Simulation summary

DFT (r2SCAN) run on interstitial oxygen near the interface between amorphous HfO2 and the underlying amorphous In2O3, 3.1 Å into the amorphous HfO2 from interface 1, bonded to 3 Hf at charge 0, bonded to 3 Hf at charge -2 (remark: one site in one model; shallow levels aren't counted; includes a wider rearrangement of the stack; the defect moves or rebonds away from this site; its depth differs with its charge) finished: preferred charge state for a Fermi level at the valence band top of amorphous In2O3 = 0.00 e, equilibrium charge state at EF = EC in a-In2O3 = -2 e